According to BEEF-vdW, TiAl (titanium aluminide) (Cmcm, no. 63) has a N(E) within ~0.4 eV of EF of 0.870 states/eV per atom.

At the SG4 level, Sc3Ru2Cd (P4/mmm) (remark: doubtful) shows a N(E) within ~0.2 eV of EF of 0.657 states/eV per atom.

At the DFT-LDA level, SrCaPt2Zn (Imm2) (remark: doubtful: it includes the strain energy of another functional's geometry) shows a ΔEf of -0.8 eV per atom.

At the HSE12 level, Ag2ZnSiO4 (Pc) shows a calculated Eg of 2.8 eV.